First-principles data

Ta5Ge3B [P63/mcm], no spin; PBE; density: 13.57 g/cm^3; atomisation energy per atom: 6.91 eV atom⁻¹; Fermi-level density of states: 0.46 per eV per atom
Li₂FeN₂ [Ibam, No. 72]; HSE06; theoretical band gap: 1.01 eV
Sr₂La₂O₅ [Cmcm, No. 63]; r²SCAN; V/N: 17.5 Å3/atom
Mn₂PdSn [F-43m, No. 216]; PBE; density: 8.63 g/cm^3; decomposition energy (negative if stable): 181 meV per atom; atomisation energy per atom: 3.76 eV atom⁻¹; Fermi-level density of states: 0.74 per eV per atom